1. otherwise H-covered Si(110), reaction AlCl3(g) → AlCl2* + Cl* (dissociative adsorption) at two bonded surface atoms (bare Si and bare Si), 1.25 nm² cell: r2SCAN+rVV10 (remark: this method missed its lab check on barriers; a higher saddle may lie on the way; the saddle covers only a later part of the step; the saddle covers only part of the step) reverse barrier 0.02 eV
2. H/Ge(110) at a coverage of one H on every top-layer Ge atom, etch step (*Ge)Ge(OH)3 + H2O(g) + NH3(g) → *GeH + Ge(OH)4(g) + NH3(g) (H2O breaking the last Ge-Ge back bond, with NH3 as the proton's relay; once the site has reacted with 2 H2O), simulation cell of 1.36 nm²: r2SCAN+rVV10 (remark: this method missed its lab check on barriers; may include the relief of strain in an etched pit) back-reaction barrier from an intermediate 1.21 eV